Computed values

Within DFT-PBEsol, Y$_{3}$PSe$_{2}$ (space group C2/m, No. 12) is found to have a DOS near E$_{F}$ (about ±0.4 eV) of 0.399 states/eV per atom.
Ba$_{2}$PtGa (space group R3m, No. 160) was studied in DFT-r2SCAN, where its cell volume per atom equals 39.1 A^3/atom.
Within DFT (LDA), Hf$_{3}$WN$_{4}$ (space group Cmmm, No. 65) is found to have a cell volume per atom of 10.8 A^3/atom.
Within DFT (LDA), SbCl2Br (space group P1) is found to have a cell volume per atom of 29.4 A^3/atom.
GaBNAs (space group P$\bar{6}$m2, No. 187) was studied in r²SCAN+D3(BJ), where its m$_{e}$* equals 0.10 m_e.
Within DFT-r2SCAN, CdSc$_{2}$InN (space group P4/mmm, No. 123) is found to have a DOS near E$_{F}$ (about ±0.2 eV) of 0.379 states/eV per atom, a direction-averaged Drude plasma frequency of 3.644 eV, a Drude plasma frequency for light polarized in the basal plane of 3.790 eV, a c-axis Drude plasma frequency of 3.332 eV, a (ρλ)_avg over directions of 19.86 10⁻¹⁶ Ω m² and a basal-plane ρλ of 18.39 10⁻¹⁶ Ω m².
Within WC, KGeSb (space group P3m1, No. 156) is found to have an elastic tensor component C$_{33}$ of 36.63 GPa, an elastic tensor component C$_{44}$ of 15.38 GPa, a ν$_{VRH}$ of 0.259, a longitudinal wave velocity of the polycrystalline aggregate of 3.515 km s⁻¹, a transverse wave speed c$_{T}$ in a polycrystalline solid of 2.005 km s⁻¹ and a Debye temperature (elastic) of 210.0 K.
Within DFT-HSE06, Hf2O (space group P-3m1) (on the lattice of Ti2O) is found to have a DOS near E$_{F}$ (about ±0.2 eV) of 0.159 states/eV per atom and an average electron speed at the Fermi level of 8.517 10⁵ m/s.